Computed values

CaPt2Sb2 (space group #11) by r²SCAN -> formation energy -0.78 eV/atom
Rb2Ba6Sb5HO (space group #140) by r2SCAN+rVV10 -> formation energy -1.30 eV/atom
BaIn2Te4 (space group P4/nbm) by r2SCAN+rVV10 -> formation energy -0.96 eV/atom
CeCmPo6 (space group Amm2) by r2SCAN+rVV10 -> formation energy -0.90 eV/atom
CaY2SnO6 (space group #148) by r²SCAN -> formation energy -3.09 eV/atom
CsCuMn2I8 (space group #147) by r2SCAN+U+rVV10 -> formation energy -0.69 eV/atom
LaAuAl (space group Pnma) by r²SCAN -> formation energy -0.80 eV/atom
C13H20O2 (space group #9) by r2SCAN+rVV10 -> formation energy -0.20 eV/atom